{"compound": "hydrogenated a-SiCN containing 39 atom % H (Si₃₆N₂₂C₂₈H₅₄ supercell)", "system": "reaction Si-C + H2S → Si-SH + H-C of one molecule with one Si-C bond, at the bond with the lowest transition state found", "method": "r2SCAN+rVV10", "remark": "barely checked against measurements; the glass is a bond-switching model; probably about 0.2 eV too low, to judge by coupled cluster on molecules; a higher saddle may lie on the way", "activation barrier (from the molecule's lowest state beside the bond) [eV]": 1.10}
{"compound": "low quartz (SiO₂)", "system": "B substitutional on Si neighboring a S substitutional on O (B_Si–S_O), charge -1, atom: B with 3 O at 1.44 Å and 1 S at 2.02 Å, part of the defect", "method": "r²SCAN", "Bader charge of B (ground state) [e]": 2.30}
{"compound": "Cl in place of one Ni atom in the top plane of the ferromagnetic Ni(111) surface", "system": "Cl relaxes off the site", "method": "r2SCAN+rVV10 on rescaled rev-vdW-DF2 geometries", "remark": "the same calculation in rev-vdW-DF2 missed its lab check on pure metals; metastable, as the impurity lies lower away from the site", "substitution energy (Cl taken from gaseous HCl minus ½ H2, Ni returned to ferromagnetic solid Ni) [eV]": -0.47, "segregation energy (from the like site 4.0 Å deep, negative if this site is favored) [eV]": -3.68}
{"compound": "a-InGaZnO₄ cooled at a rate of 270 × 10¹² K/s", "system": "Zn atom (neighbours O at 1.90, 2.00 and 2.04 Å; H at 1.66 Å; nearest metal Ga at 2.80 Å; 1.66 Å from the defect) at an O vacancy holding one H (charge -1; as H on metal; the missing O was bonded to 1 In and 3 Zn; nearest metals In at 1.6 Å, In at 1.8 Å, Zn at 2.0 Å, Zn at 3.6 Å and In at 3.9 Å)", "method": "HSE06 ΔSCF on r2SCAN geometries", "remark": "not checked against measurements; a learned potential made the glass; metals trap two of the electrons, and in HSE06 such forms are almost never as stable as charge +1; includes a lasting rearrangement of the glass; without the cell's charged background, about 0.2 eV higher per unit of positive charge", "core-level Zn 2p binding-energy shift (relative to its element's mean in the defect-free film) [eV]": 0.42}
{"compound": "hydroxylated (1̄11) face of monoclinic-phase HfO₂ bearing 2.3 terminal and 2.3 bridging OH groups per square nanometer", "system": "N atom (bonded to 2 C and Hf; one of 2 alike) of intact adsorbed Hf(NMe2)4, coverage 0.76 per nm²", "method": "r2SCAN+rVV10", "remark": "at best metastable, as a reacted form is lower", "shortest bond length N-C [Å]": 1.44, "longest bond length N-C [Å]": 1.45, "bond length N-Hf [Å]": 2.06, "height above the adsorbate-free surface's top heavy atom [Å]": 3.1}
{"compound": "single Pd adatom on clean GaN(101̄0)", "method": "transition-state theory on rev-vdW-DF2 with r2SCAN+rVV10's prefactor", "remark": "the same calculation in r2SCAN+rVV10 missed its lab check on barriers", "rate per path of hopping in the easiest direction (25 °C) [s⁻¹]": 18000, "rate per path of hopping in the easiest direction (100 °C) [s⁻¹]": 760000, "rate per path of hopping in the easiest direction (250 °C) [s⁻¹]": 5.3e+07, "rate per path of hopping in the easiest direction (400 °C) [s⁻¹]": 5.6e+08}
{"compound": "gaseous c-C5H10", "system": "name: cyclopentane", "method": "PBE0-D3(BJ)//ωB97X-D3(BJ)", "vertical ionization energy [eV]": 10.81, "adiabatic ionization energy [eV]": 10.02}
{"compound": "Ni(CO)₂(a) → Ni(CO)(a) + CO(a) at the Si-terminated NiSi₂(111) surface", "method": "rev-vdW-DF2", "Ni-C distance in the transition state (breaking bond) [Å]": 2.32, "magnitude of the transition state's imaginary frequency (rigid slab) [cm-1]": 115, "net Bader charge on the adsorbate in the transition state [e]": -0.66, "zero-point correction to the forward barrier [eV]": -0.02}
{"compound": "AlN(0001) with 3/4 ML of F (1 ML = one per top-layer Al atom)", "system": "surface F atom (bonded to Al, and to Al of the adsorbate; 0.1 Å below the adsorbate-free surface's top heavy atom; one of 2 alike) beside reacted AlMe2Cl (split into C2H6Al (on Al and F) and Cl (on Al)), coverage 1.00 per nm²", "method": "r2SCAN+rVV10", "remark": "the slab has an unscreened polarization field; other products may be lower", "bond length F-Al [Å]": 1.78, "bond length F-Al (to the adsorbate) [Å]": 1.77}
{"compound": "gas-phase reaction Ti(MeCp)(NEtMe)3 → Ti(MeCp)(NEtMe)2 + NEtMe", "method": "a collision-limit estimate on ωB97M-V//PBE0-D3(BJ)", "remark": "not checked against measurements", "log10 of an upper bound on the high-pressure rate constant in s⁻¹ (200 °C)": -7.4, "log10 of an upper bound on the high-pressure rate constant in s⁻¹ (300 °C)": -2.4, "log10 of an upper bound on the high-pressure rate constant in s⁻¹ (400 °C)": 1.1}
{"compound": "Si(110) surface with each topmost Si atom capped by one hydrogen atom", "system": "reaction Si-H* + GeH4 → Si-GeH3* + H2, 1.25 nm² cell, gas at 10 Pa", "method": "transition-state theory on r2SCAN+rVV10", "remark": "this method missed its lab check on sticking probabilities", "Arrhenius activation energy of the reaction from the adsorbed state (250 °C) [eV]": 2.33, "log10 of the prefactor of the reaction from the adsorbed state in s⁻¹ (250 °C)": 11.8, "log10 of the rate constant of the reaction from the adsorbed state in s⁻¹ (250 °C)": -10.6, "log10 of the reaction probability per collision (250 °C)": -23.9}
{"compound": "gaseous GeCl2(OH)2⁻", "system": "doublet, anion of: dichlorodihydroxygermane", "method": "ωB97X-D3(BJ)", "Hirshfeld charge on the Ge atom [e]": 0.29, "least positive Hirshfeld charge on one Cl atom [e]": -0.44, "most positive Hirshfeld charge on one Cl atom [e]": -0.33, "Hirshfeld charge on each hydroxo ligand [e]": -0.26, "Hirshfeld spin population on the Ge atom": 0.53, "lowest Hirshfeld spin population on one Cl atom": 0.17}
{"compound": "reaction P₂H₄(g) → 2 PH₂(g)", "system": "parent molecule: diphosphane", "method": "B2GP-PLYP-D3(BJ)//ωB97X-D3(BJ)", "remark": "not checked against measurements", "bond dissociation energy at 0 K [eV]": 2.34}
{"compound": "alpha-Al₂O₃", "space_group": "R3̄c", "system": "native Al interstitial (Alᵢ), charge -1, atom: Al with 3 O at 1.90 to 1.92 Å and 2 Al at 2.23 to 2.30 Å, part of the defect", "method": "HSE06 ΔSCF on r2SCAN geometries", "remark": "such values missed their lab check, which had only other elements", "core-level Al 2p binding-energy shift (relative to the perfect crystal) [eV]": -4.41}
{"compound": "a-Si₃N₄ with 4.3 NH₂ sites and 4.3 NH sites per nm² of surface", "system": "surface Si atom (bonded to 3 N, and to N of the adsorbate; 1.3 Å below the adsorbate-free surface's top heavy atom) beside intact adsorbed Zr(NMe2)4, coverage 0.86 per nm²", "method": "r2SCAN+rVV10", "remark": "one small patch, and a learned potential made the glass; the surface is metastable, as it has a lower form; partly dissociated, with a bond stretched by over 18%; a bond of the surface opens", "shortest bond length Si-N [Å]": 1.71, "longest bond length Si-N [Å]": 1.75, "bond length Si-N (to the adsorbate) [Å]": 1.82}
{"compound": "gas-phase dissociative ionization e⁻ + YCp → Y + Cp⁺ + 2 e⁻", "method": "CCSD(T)//ωB97X-D3(BJ)", "remark": "not checked against measurements; a ground state's spin is unsure; an atom's spin-orbit lowering may be too small", "thermochemical threshold energy at 0 K [eV]": 12.65}
{"compound": "amorphous In2O3", "system": "O atom (bonded to 4 In; 3.82 Å from the defect) at an O vacancy (charge 0; the missing O was bonded to 4 In; nearest metals In at 2.0 Å, In at 2.0 Å, In at 2.4 Å, In at 2.7 Å and In at 4.0 Å)", "method": "LAK on r2SCAN geometries", "remark": "such values missed their lab check; a learned potential made the glass; it may ionize in a larger cell", "quadrupole coupling C_Q of ¹⁷O [MHz]": -2.16}
{"compound": "CH₂CH* → CH₂C* + H* on Mo(321)", "method": "rev-vdW-DF2", "remark": "not checked against measurements", "reaction energy (each species adsorbed separately) [eV]": -0.52}
{"compound": "CH₃CHCH_ads → CH₂CHCH_ads + H_ads on silicon-terminated tetragonal WSi₂(112)", "method": "RPBE//rev-vdW-DF2", "activation barrier from the adsorbed reactant [eV]": 1.04}
{"compound": "Cu", "space_group": "Fm-3m", "system": "Y on Cu's site at the extrinsic stacking fault on (111)", "method": "RPBE on r2SCAN geometries", "remark": "not checked against measurements", "segregation energy (on the site nearest the fault plane, negative if bound) [eV]": -0.063}
{"compound": "bond-breaking step that turns adsorbed CHNH into adsorbed HCN plus hydrogen adatom on Hf/N-terminated HfN(100)", "method": "RPBE//rev-vdW-DF2", "remark": "the program warned about an electronic state", "activation barrier from the adsorbed reactant [eV]": 1.45}
{"compound": "the reaction Al(C2H5)3Cl* + TiCl3* → Al(C2H5)2Cl* + Ti(C2H5)Cl3* on Al-terminated Al3Ti(110)", "method": "rev-vdW-DF2", "Al-C distance in the transition state (breaking bond) [Å]": 2.42, "C-Ti distance in the transition state (forming bond) [Å]": 3.14, "magnitude of the transition state's imaginary frequency (rigid slab) [cm-1]": 27, "net Bader charge on the adsorbate in the transition state [e]": -1.89, "zero-point correction to the forward barrier [eV]": 0.03}
{"compound": "a-InGaZnO (In:Ga:Zn = 1:2:1)", "system": "Ga atom (neighbours O at 1.84, 1.85 and 1.92 Å; H at 1.58 Å; nearest metal Zn at 3.00 Å; 1.58 Å from the defect) at interstitial H (charge -1; as H on metal; nearest metals Ga at 1.6 Å, Zn at 2.1 Å, Ga at 2.7 Å, Ga at 3.1 Å and Ga at 3.2 Å)", "method": "LAK ΔSCF on r2SCAN geometries", "remark": "not checked against measurements; a learned potential made the glass; usually not the lowest form at this charge; includes a lasting rearrangement of the glass; without the cell's charged background, about 0.2 eV higher per unit of positive charge", "core-level Ga 2p binding-energy shift (relative to its element's mean in the defect-free film) [eV]": -0.61}
{"compound": "wurtzite AlN with Cr on 4.17% of the cation sites", "system": "stress-free, one quasi-random Al46Cr2N48 cell, single domain", "method": "HSE", "remark": "not checked against measurements", "piezoelectric constant e33 [C/m²]": 1.66, "piezoelectric constant e31 [C/m²]": -0.61, "piezoelectric constant e15 [C/m²]": -0.27, "piezoelectric constant e31,f of a clamped film [C/m²]": -1.15}
{"compound": "reaction GeCl₃(OSiH₃)(g) + e⁻ → GeCl₃(g) + SiH₃O⁻(g)", "method": "PBE0-D3(BJ)//ωB97X-D3(BJ)", "remark": "not checked against measurements", "thermochemical threshold energy at 0 K [eV]": 1.06}
{"compound": "amorphous AlF₃", "system": "reaction Al* + 3 F* + 2 Hacac(g) → Al vacancy + AlF(acac)2(g) + 2 HF(g) at a top Al atom (originally bonded to 5 F), 1.39 nm² cell", "method": "RPBE//r2SCAN+rVV10", "remark": "r2SCAN+rVV10 missed its lab check on which materials etch; one site of one small amorphous model", "overall reaction energy per atom removed [eV]": 1.91}
{"compound": "CoSi₂", "space_group": "Fm3̄m", "system": "vacancy-mediated Ti diffusion, on Co's site, paired with a vacancy of Co", "method": "optB86b-vdW on r2SCAN geometries", "remark": "the same calculation in r2SCAN missed its lab check; an upper bound", "activation energy of diffusion at a fixed vacancy concentration [eV]": 1.14}
{"compound": "CH3NCCH2 adsorbed on Ru(10-11)", "method": "RPBE//rev-vdW-DF2", "remark": "the same calculation in rev-vdW-DF2 missed its lab check on binding energies", "harmonic free energy of adsorption at 10 Pa (200 °C) [eV]": -0.67, "harmonic free energy of adsorption at 10 Pa (300 °C) [eV]": -0.37, "harmonic free energy of adsorption at 10 Pa (400 °C) [eV]": -0.07}
{"compound": "SrPdIn4", "space_group": "Cmcm", "system": "r2SCAN structure, axes a < c < b", "method": "HSE", "product ρλ of resistivity and mean free path (constant mean free path, along a) [×10⁻¹⁶ Ω m²]": 12.8, "product ρλ of resistivity and mean free path (constant mean free path, along b) [×10⁻¹⁶ Ω m²]": 22.3, "product ρλ of resistivity and mean free path (constant mean free path, along c) [×10⁻¹⁶ Ω m²]": 18.6, "product ρλ of resistivity and mean free path (constant mean free path, from the conductivity's mean over directions) [×10⁻¹⁶ Ω m²]": 17.0}
{"compound": "coherent periodic TiO₂/SnO₂ multilayer in the anatase structure with (100)-oriented layers", "system": "1 and 1 cation planes in turn, stress-free, space group Pmma, the ideal anatase cell's axes", "method": "r2SCAN+rVV10", "remark": "not checked against measurements", "lattice constant a [Å]": 3.835, "lattice constant b [Å]": 3.900, "lattice constant c [Å]": 10.009, "volume per formula unit [Å³]": 37.43}
{"compound": "reaction cyclo[CH2CHCHCHCHCH]* → C6H6* + H* on Al-terminated RuAl(100)", "method": "rev-vdW-DF2", "remark": "not checked against measurements", "reaction energy (each species adsorbed separately) [eV]": -0.07}
{"compound": "Ni vacancy on Ni/Si-terminated δ-Ni2Si(101)", "system": "ideal cut, lowest-energy termination", "method": "r²SCAN", "remark": "this method missed its lab check on pure metals' adatoms", "migration barrier (along [010]) [eV]": 0.89, "activation energy of diffusion, formation plus migration (along [010], stoichiometric crystal at 300 °C) [eV]": 1.23, "migration barrier (across [010]) [eV]": 1.70, "activation energy of diffusion, formation plus migration (across [010], stoichiometric crystal at 300 °C) [eV]": 2.05}